{"formula": "rhombohedral Bi2Te3", "sg": "R-3m", "case": "W on Bi's site", "xc": "G0W0 from r2SCAN + r2SCAN+rVV10 relaxation energies", "remark": "spin-orbit coupling matters here, and is left out; less sure for a partly filled d or f shell; a charge may not be stable; not converged with the cell's size; not checked against measurements", "(2+/3+) level relative to the valence band maximum [eV]": 0.24}